DFT results

[HSE06 ΔSCF on r2SCAN+rVV10 geometries] amorphous Al2O3 with 7.2 F per nm², surface Al atom (bonded to F and 4 O, and to F of the adsorbate; 1.8 Å below the adsorbate-free surface's top heavy atom) beside intact adsorbed CHF3, coverage 0.90 per nm² (remark: its lab check passed, but had no case like this; one small patch, and a learned potential made the glass; the surface is metastable, as it has a lower form; its calibration, in a metal, may not carry over): core-level Al 2p3/2 binding energy (from the vacuum level of the adsorbate-free surface, calibrated to one measured line) = 82.18 eV